Computed values

formula; space group; case; method; remark; theoretical E_gap [eV]
D022 NbPd3; I4/mmm; -0.5% biaxial strain in the (110) plane; DFT-HSE06; -; 0.00
TaPd2; Cmcm; -; DFT-r2SCAN; doubtful; 0.00